Relaxed structures from a DFT study of the reaction Ni(CH2CHCH2)2* → Ni(CH2CHCH2)* + CH2CHCH2* on Ni/Si-terminated NiSi(111) precovered with 5.2 Cl per nm²

They can include metastable forms and reference structures, such as a clean host or a free molecule. Learned potentials proposed many of the starting structures, and made any amorphous part.

A slab (Cl6Ni42Si48), relaxed in rev-vdW-DF2 with the first 51 atoms held:
96
Lattice="12.2077 0 0 -3.6401 9.4845 0 0 0 25" pbc="T T F"
Si 10.925 0.632 6
Si 5.643 3.794 6
Si 0.36 6.955 6
Ni 10.224 2.833 6.214
Ni 4.942 5.995 6.214
Ni -0.341 9.156 6.214
Si 5.426 0.475 6.349
Si 0.144 3.637 6.349
Si 7.069 6.798 6.349
Si 1.746 1.488 6.425
Si 8.671 4.65 6.425
Si 3.389 7.811 6.425
Ni 3.874 2.291 6.56
Ni -1.409 5.453 6.56
Ni 5.516 8.614 6.56
Si 8.455 1.331 6.774
Si 3.172 4.492 6.774
Si -2.11 7.654 6.774
Ni 6.365 2.25 7.511
Ni 1.083 5.412 7.511
Ni 8.008 8.573 7.511
Ni -0.119 1.743 7.78
Ni 6.806 4.905 7.78
Ni 1.523 8.066 7.78
Si 9.998 2.662 8.517
Si 4.716 5.824 8.517
Si -0.567 8.985 8.517
Ni 2.372 1.702 8.731
Ni 9.297 4.863 8.731
Ni 4.015 8.025 8.731
Si 6.102 0.357 8.942
Si 4.499 2.505 8.866
Si 0.82 3.518 8.942
Si -0.783 5.667 8.866
Si 7.745 6.68 8.942
Si 6.142 8.828 8.866
Ni 8.229 1.16 9.077
Ni 2.947 4.321 9.077
Ni -2.336 7.483 9.077
Si 0.603 0.2 9.291
Si 7.528 3.361 9.291
Si 2.246 6.522 9.291
Ni 10.721 1.119 10.028
Ni 5.438 4.28 10.028
Ni 0.156 7.441 10.028
Ni 4.236 0.612 10.296
Ni -1.046 3.773 10.296
Ni 5.879 6.934 10.296
Si 2.147 1.531 11.033
Si 9.072 4.692 11.033
Si 3.789 7.854 11.033
Ni 6.715 0.584 11.191
Ni 8.371 6.901 11.244
Ni 1.429 3.756 11.262
Si 8.857 1.365 11.406
Si 3.565 4.512 11.399
Si -0.135 5.565 11.396
Si -1.711 7.72 11.41
Si 6.815 8.705 11.44
Si 5.153 2.394 11.458
Ni 0.389 0.05 11.592
Ni 7.31 3.18 11.568
Ni 2.024 6.37 11.608
Si -0.328 2.235 11.781
Si 6.607 5.395 11.794
Si 1.319 8.567 11.76
Ni 9.747 3.148 12.609
Ni 4.461 6.275 12.591
Ni -1.977 5.806 12.834
Ni 4.92 8.92 12.811
Ni -0.862 9.419 12.786
Ni 3.282 2.621 12.875
Si 6.593 0.405 13.54
Ni 5.746 2.565 13.645
Si 1.275 3.471 13.611
Ni 0.448 5.629 13.578
Si 8.22 6.601 13.641
Ni 7.345 8.809 13.652
Ni -0.547 1.867 13.948
Ni 1.237 8.163 13.904
Si 9.448 1.202 13.979
Si 7.858 3.25 13.968
Ni 6.433 5.039 13.972
Si 2.577 6.122 13.963
Si -2.768 9.434 14.012
Si 5.831 7.23 14.207
Si -0.978 7.422 14.156
Si 4.231 0.959 14.268
Si -1.146 4.134 14.251
Si 4.233 4.28 14.261
Cl 2.502 7.381 15.781
Cl 0.689 1.095 15.89
Cl -1.351 7.432 16.23
Cl 4.106 0.941 16.338
Cl 10.581 4.053 16.278
Cl 4.011 4.328 16.367
